Calculated properties

RPBE on r2SCAN geometries predicts that Sb on Ta's site in TaB2 (space group P6/mmm) (remark: not checked against measurements) has a dissolution energy of Sb with elemental bulk Sb and Ta as reference states of 7.05 eV.

RPBE on r2SCAN geometries predicts that Sb substituting for Sc in AlSc (space group Pm-3m) (rich limits set by the pure elements or spontaneous vacancies, ignoring other compounds) (remark: not checked against measurements; may not be converged with the cell's size) has a Sb impurity formation energy in the Sc-rich limit, referenced to bulk Sb of 1.77 eV and a Sb impurity formation energy in the Al-rich limit, referenced to bulk Sb of 0.90 eV.

RPBE on r2SCAN geometries gives interstitial V in ZrB2 (space group P6/mmm) (remark: not checked against measurements; may not be converged with the cell's size) a heat of solution of V from bulk vanadium of 9.78 eV.

optB86b-vdW on r2SCAN geometries gives an interstitial Re atom in tungsten monocarbide (WC) (space group P-6m2) (remark: not checked against measurements) a heat of solution of Re from bulk rhenium of 11.36 eV.

DFT (r2SCAN) gives sodium interstitial in amorphous W50Si20N30 (relaxed from the largest voids, mean over sites) (remark: not checked against measurements; a learned potential made the glass; the glass settled further at some sites) an incorporation energy with respect to bulk Na of 0.42 eV.

optB86b-vdW on r2SCAN geometries predicts that interstitial Pd in Ti (space group P63/mmc) (remark: not checked against measurements) has a heat of solution of Pd from bulk palladium of 1.18 eV.

PBEsol on rescaled r2SCAN geometries predicts that an interstitial O atom in platinum dialuminide (PtAl2) (space group Fm-3m) (most stable site, O taken from H2O with release of H2) (remark: not checked against measurements; the lowest interstitial has a host atom off its site, which may take a high barrier to reach; in the undisturbed crystal it would dissolve less, bind to vacancies more strongly and perhaps move faster) has an energy of solution ΔE_sol (ZPE not included) of 0.36 eV and an energy of dissolution (r2SCAN ZPVE included) of 0.13 eV.

PBEsol on rescaled r2SCAN geometries predicts that an interstitial P atom in cobalt monoaluminide (CoAl) (space group Pm-3m) (most stable site, P taken from PH3 with release of H2) (remark: not checked against measurements; run without spin, though r2SCAN would give the crystal moments; the small cell strains the interstitial, raising its energy) has an energy of solution ΔE_sol (ZPE not included) of 5.39 eV and an energy of dissolution (r2SCAN ZPVE included) of 5.24 eV.

rev-vdW-DF2 on r2SCAN+rVV10 geometries gives one Ne atom in amorphous phase of ZrSiO4 (at one cell's lowest site, centred 2.82 Å from the nearest atom of the undisturbed glass, closest contact Ne to O 2.83 Å) (remark: not checked against measurements; a learned potential made the glass) an E_sol (vs. free gas, < 0 if bound) of -0.09 eV.

PBEsol on r2SCAN geometries gives an interstitial Pt atom in AlTa2C (space group P63/mmc) (remark: not checked against measurements) a heat of solution of Pt from bulk platinum of -0.11 eV.

optB86b-vdW on r2SCAN geometries predicts that Mo substituting for Si in rhodium monosilicide (RhSi) (space group Pnma) (rich limits set by the pure elements or spontaneous vacancies, ignoring other compounds) (remark: not checked against measurements) has a Mo impurity formation energy in the Rh-rich limit, referenced to bulk Mo of 1.85 eV and a Mo impurity formation energy in the Si-rich limit, referenced to bulk Mo of 3.42 eV.

HSE06 on r2SCAN geometries predicts that cobalt interstitial in amorphous Y2O3 (charge -1, Fermi level at mid-gap, mean over cells' lowest sites) (remark: not checked against measurements; a learned potential made the glass; charge or spin leaves the guest in some cells; the glass settled further in some cells) has an E_sol (ref. free Co atom) of -0.18 eV.